With r2SCAN, we obtain for tetragonal TiZn₁₂ (I4/mmm, tetragonal) an incompressibility of 102 GPa.
Calculations on SrZnP2 (Pnma) with r2SCAN yield an incompressibility of 60 GPa.
Calculations on Ba3Pt7Al2 (R-3m) with r2SCAN yield an incompressibility of 110 GPa.
With r2SCAN, we obtain for tetragonal Ca₂Au₂Al₆Si₃ (I4mm, tetragonal) an incompressibility of 87 GPa.
With r2SCAN, we obtain for BaCoAgP (P4/nmm) an incompressibility of 57 GPa.
With r2SCAN, we obtain for tetragonal CaSc₄Pt₅ (P4/mmm, tetragonal) an incompressibility of 124 GPa.
Calculations on hexagonal La₃RhIrPtSn₃ (P-6, hexagonal) with r2SCAN yield an incompressibility of 104 GPa.
With r2SCAN, we obtain for hexagonal Eu₂IrGa₃ (P6₃/mmc, hexagonal) an incompressibility of 79 GPa.
Calculations on monoclinic ZrAuZn₃ (P2₁/m, monoclinic) with r2SCAN yield an incompressibility of 123 GPa.
Calculations on orthorhombic AgScGeS₃ (Cmcm, orthorhombic) with r2SCAN yield an incompressibility of 48 GPa.
With r2SCAN, we obtain for orthorhombic ThV₂O₆(SeO₃) (Pbcm, orthorhombic) an incompressibility of 108 GPa.
Calculations on BaMgS2 (Pmmn) with r2SCAN+rVV10 yield an incompressibility of 55 GPa.
Calculations on cubic Ti₃Zn (Pm-3n, cubic) with r2SCAN yield an incompressibility of 115 GPa.
Calculations on Zr2AgSn (P4/mmm) with r2SCAN yield an incompressibility of 109 GPa.
With r2SCAN, we obtain for rhombohedral Ti₈CN₄ (R-3m, rhombohedral) an incompressibility of 206 GPa.
With r2SCAN+rVV10, we obtain for monoclinic BiIn₂AlS₆ (C2/c, monoclinic) an incompressibility of 36 GPa.